Calculated properties

Within DFT-HSE06, MoPt3Cu2 in P4/mmm is found to have a density of states within about 0.2 eV of the Fermi level of 0.441 states/eV per atom.
The (110) surface of hafnium ruthenium germanide HfRu₂Ge in Fm3̄m (8.8 Å film) was studied in r2SCAN+SOC, where its density of states within about 0.2 eV of the Fermi level equals 0.459 states/eV per atom.
The (100) surface of strontium palladium antimonide SrPdSb in I4₁md (11.2 Å film) was studied in DFT-PBEsol, where its density of states within about 0.2 eV of the Fermi level equals 0.510 states/eV per atom.
Within DFT-r2SCAN, the (110) surface of W-Mn-Fe-Al compound WMnFeAl in F4̄3m (4.1 Å film) is found to have a density of states within about 0.2 eV of the Fermi level of 0.262 states/eV per atom, a spin polarisation near the Fermi level of -26.50 % and a largest spin moment on one atom of 3.398 μB.
Within SOGGA, the In-Au-Sn-Bi compound InAu₂SnBi in C2/m is found to have a density of states within about 0.2 eV of the Fermi level of 0.408 states/eV per atom.
Within DFT-r2SCAN, a film with its surfaces parallel to the (112̄0) planes of manganese zinc carbide Mn₂ZnC (about 8 Å thick (on the ordered crystal's own axes)) is found to have a density of states within about 0.2 eV of the Fermi level of 0.485 states/eV per atom, a spin polarisation near the Fermi level of -33.30 % and a largest spin moment on one atom of 2.911 μB.
Within DFT-r2SCAN, the (110) surface of Sc-Nb-Zn compound Sc₂NbZn in P4/mmm (8.7 Å film) is found to have a density of states within about 0.2 eV of the Fermi level of 1.024 states/eV per atom.
Within DFT-r2SCAN, the (110) surface of iron aluminum silicide Fe₃AlSi₂ in P4/mmm (7.8 Å film) is found to have a density of states within about 0.2 eV of the Fermi level of 0.566 states/eV per atom, a spin polarisation near the Fermi level of -31.77 % and a largest spin moment on one atom of 2.240 μB.
Within SCAN+rVV10, the (100) surface of Fe-Cu-Al compound FeCuAl in P4/nmm (5.8 Å film) is found to have a density of states within about 0.2 eV of the Fermi level of 0.398 states/eV per atom, a spin polarisation near the Fermi level of -21.22 % and a largest spin moment on one atom of 2.988 μB.
Within rev-vdW-DF2, a nanosheet of SbSe₂ in P3̄m1 (1 layer) is found to have a density of states within about 0.2 eV of the Fermi level of 0.673 states/eV per atom.
AgNiO2 in C2/m was studied in DFT-PBEsol, where its density of states within about 0.2 eV of the Fermi level equals 0.369 states/eV per atom.
The (101̄0) surface of Pd-Au-In compound PdAuIn₂ in P3̄m1 (14.5 Å film) was studied in DFT-PBEsol, where its density of states within about 0.2 eV of the Fermi level equals 0.381 states/eV per atom.